Q: What does r²SCAN give for morinite (NaCa$_2$Al$_2$(PO$_4$)$_2$(OH)F$_4$·2H$_2$O)?
A: The VB1–VB2 splitting is 0.00 eV.

Q: What does r²SCAN give for Cs2 F6 Sn1 [P$\bar{3}$m1]?
A: The bulk modulus B$_0$ is 25 GPa.

Task: estimate the r²SCAN result for In1 Pt6 Zr1 [P4/mmm].
Answer: rigidity modulus 82.0 GPa, Young modulus 219 GPa, Poisson coefficient 0.34, calculated density 17.6 g/cm^3, bulk modulus B 226 GPa and universal anisotropy factor A$_U$ 0.39

Q: What does r2SCAN+rVV10 give for K1 Rb1 S2 Se1 Si1 [C2/m]?
A: The average net Bader charge per Rb atom is 0.83 e, the average net Bader charge per K atom is 0.83 e, the average net Bader charge per Si atom is 2.56 e, the average net Bader charge per Se atom is -1.32 e and the average net Bader charge per S atom is -1.45 e.